Simulation summary

At the PBE0-D3(BJ)//ωB97X-D3(BJ) level, the gas-phase dissociative electron attachment e⁻ + Ru(CO)4(py) → Ru(CO)3(py)⁻ + CO (py: pyridine) (remark: not checked against measurements) shows a thermochemical reaction threshold ΔE(0 K) of 0.13 eV.

At the HSE06 level, silicon incorporated on the aluminum sublattice paired with zinc incorporated on the aluminum sublattice in α-aluminum oxide (charge -1, spin 1/2, about C1 symmetry, nucleus: O with 3 Al at 1.79 to 1.91 Å, 2.36 Å from the atom with the most spin) (remark: this charge is never the stable one) shows a ¹⁷O hyperfine coupling (A_xx + A_yy + A_zz)/3 of -111 MHz, an anisotropic part b of the ¹⁷O hyperfine interaction (A∥ = a_iso + 2b) of -13.5 MHz, a ¹⁷O nuclear quadrupole coupling e²Qq/h of 2.60 MHz, an asymmetry parameter of the electric-field-gradient (EFG) tensor of 0.74, a spin density integrated over the atom's Voronoi cell of 0.099 electrons and a s-projected spin magnetization within the atom's PAW sphere of 0.012 electrons.

At the PBEsol (partly with r2SCAN force constants) + T-matrix and Boltzmann transport level, sulfur incorporated on the nitrogen sublattice in beta-silicon nitride (2c (on the threefold axis) N site, charge -1, no free-carrier scattering, 1e20 defects/cm³) (remark: the same calculation in r2SCAN missed its lab check on dopants that give free carriers; the defect's scattering is probably a little low; this method makes the pure crystal's conductivity far too high) shows a κ_lat perpendicular to c at room temperature of 63.9 W/mK and a lattice thermal conductivity along the c axis at room temperature of 122 W/mK.

According to HISS, a dangling Si bond with mixed Si2O back-bonding and added S, near the interface of HfO2/SiO2 on Si(001) (0.6 Å into the Si from interface 1, the upper (001) face of Si against SiO2) (remark: one site in one model; the site was built around H, so may be tight; a lower structure may be missing; the passivant also bonds to other atoms; its rebonding leaves an atom further out short of a bond; not checked against measurements) has a binding energy of S relative to a free S atom (positive if bound), charge state 0 before and after binding of 3.45 eV, an energy required to remove S as a free atom with E_F at the top of the Si valence band of 2.95 eV and an E_b vs. free S atom (E_F at Si midgap, positive if bound) of 3.45 eV.

At the r2SCAN level, cobalt incorporated on the tin sublattice in rutile stannic oxide in P42/mnm (in its lowest form at each charge) (remark: the supercell may bias an open shell's anisotropy; not checked against measurements) shows a dE_f/dε_∥ ((001) biaxial strain, tension positive, charge state -1, E_F = E_VBM) of 47 meV/% and a rate of change of formation energy with axial tensile strain, stress applied along [100] only, charge -1, electron chemical potential at the valence band maximum of 9 meV/%.

At the r2SCAN level, Mg segregated to the coincidence interface between Ru(0001) and Ta-terminated TaN(0001) in the WC structure (one solute atom per 1.01 nm², matched at 16:13 surface cells, rotated by 13.9°, TaN strained by 2.2% and 2.2%) (remark: not checked against measurements; an idealized interface, with no sites tried inside the TaN; the host has moments that may be an artifact; the conductor would break within itself first) shows an E_seg,FS (solute, bulk Ru substitutional site to TaN fracture surface, negative if bound) of -1.60 eV.

At the RPBE//r2SCAN+rVV10 level, the etch step *Ta + *Cl → TaCl(g) (the Ta is an adatom, and takes Cl from the terrace) on Ta(110) with 0.8 Cl per nm² on its terrace (1.23 nm² cell) (remark: not checked against measurements; a higher saddle may lie on the way; the open-shell product is less sure) shows an overall barrier including desorption (largest rise from any state to a later one) of 5.95 eV.

At the PBEsol ΔSCF on r2SCAN+rVV10 geometries level, a C atom (bonded to 3 H and O; C-O 1.42 Å; one of 2 alike) of intact adsorbed Al(OMe)3 on clean (111) surface of copper (coverage 1.14 per nm²) (remark: its lab check passed, but had no case like this) shows a C 1s binding energy (referenced to the Fermi level, calibrated to one measured line) of 285.64 eV.

According to binary-encounter-Bethe (BEB) theory on G0W0 levels//ωB97X-D3(BJ), gaseous Ir(NH2) (name: amidoiridium) (remark: not checked against measurements) has a 50 eV total electron ionisation (EI) cross-section of 10.9 Å², a 70 eV total electron ionisation (EI) cross-section of 11.2 Å², a 100 eV total electron ionisation (EI) cross-section of 10.7 Å², a 200 eV total electron ionisation (EI) cross-section of 8.41 Å², a 500 eV total electron ionisation (EI) cross-section of 4.94 Å² and a 1000 eV total electron ionisation (EI) cross-section of 2.99 Å².

According to HSE06, a Ge dangling bond (backed by three Si) with added Cl near the interface of SiO2 on relaxed Si0.75Ge0.25(001) (0.6 Å into the Si0.75Ge0.25 from interface 2) (remark: one site in one model) has a net spin polarization N↑ − N↓ in charge state +2 of 0.00 μ_B, a nearest-neighbor distance of the Cl atom, to Ge, charge state +2 of 2.178 Å and a net atomic charge on the Cl atom from IAO population analysis, charge state +2 of -0.29 e.

At the LAK + defect scattering theory level, carbon at an interstitial site paired with a rhodium vacancy in Rh2Si in Pnma (vacancy on the 4c Rh site whose nearest neighbor is Si at 2.39 Å) (remark: not checked against measurements) shows an isotropic average of the dilute-limit defect resistivity per at.% of 67.7 μΩ cm per at.%.

At the HSE06 on r2SCAN geometries level, a Zn atom (bonded to 4 O; 3.89 Å from the defect) at an O vacancy holding one H (charge +1; as H on metal; the missing O was bonded to 2 Ga and 1 Zn; nearest metals Ga at 1.6 Å, Zn at 2.4 Å, Ga at 2.4 Å, Ga at 3.1 Å and Ga at 3.1 Å) in amorphous GaZnO_x (Ga/Zn = 2/1) (remark: such values missed their lab check; a learned potential made the glass) shows a C_Q(⁶⁷Zn) of 26.3 MHz.

At the HSE06 level, aluminum incorporated on the titanium sublattice paired with gallium incorporated on the titanium sublattice in rutile titania in P42/mnm (charge -1, spin 1/2, about C1 symmetry, nucleus: Al with 6 O at 1.86 to 1.96 Å, part of the defect, 1.96 Å from the atom with the most spin) (remark: this charge is never the stable one; the isotropic part lacks core polarization) shows an aluminum-27 A-tensor principal value closest to zero of -16.4 MHz, an intermediate-magnitude principal value of the ²⁷Al hyperfine tensor of -19.5 MHz and a ²⁷Al principal hyperfine constant A_ii (largest in magnitude) of -19.7 MHz.

According to DD-r2SCAN, Mg on Ga's site next to Zn on Ga's site in wurtzite GaN in P63mc (in its lowest form at each charge) (remark: not checked against measurements) has a lowest eigenvalue of the elastic dipole tensor in charge state -1, with the Fermi level at the VBM (positive for lattice expansion) of 2.0 eV, a P_2 (principal elastic dipole components ordered P_1 ≤ P_2 ≤ P_3, positive = expansive), q = -1, E_F = E_VBM of 8.1 eV and a maximum principal elastic dipole, charge -1, E_F − E_VBM = 0 (positive for expansion) of 10.2 eV.

According to DD-PBE0 on r2SCAN geometries, Rh interstitial in a-Ge2As3Se5 (mean over cells' lowest sites) (remark: not checked against measurements; a learned potential made the glass; the guest binds to a flaw of the glass in some cells) has a (3+/+) defect level above the top of the valence band of 0.17 eV and a (+/-) defect level above the top of the valence band of 0.91 eV.

According to HSE06, the Nb_W+C_S complex, two substituents on neighbouring sites, in isolated free-standing monolayer 2H-WS2 has a stable charge state at midgap Fermi level of -1 e, an upper limit of the stable charge-state range of 0.00 e and a most negative stable charge state of -1 e.